Computed values

Compound & Space group & System & Method & Remark & Result \\
\hline
ordered Sn0.5Ge0.4Si0.1 & No. 44 & at p = 6 GPa & DFT (r2SCAN) & - & V/N 26.0 Å³ per atom \\
Ti2InZn & No. 123 & - & DFT (PBEsol) & - & V/N 16.6 Å³ per atom \\
Ca4ZnCuO6 & No. 12 & - & DFT (r2SCAN) & - & mass density 4.227 g/cc; average distance from each atom to its closest neighbor 2.061 Å; lattice parameter a 4.986 Å; lattice constant b 12.33 Å; c-axis length 4.985 Å; angle between the a and c axes of the conventional cell 99.07 deg \\
wurtzite-derived Mg2PN3 & - & - & DFT (PBEsol) & without LO-TO splitting & highest phonon wavenumber at q = 0 (without LO–TO splitting) 985 cm⁻¹ \\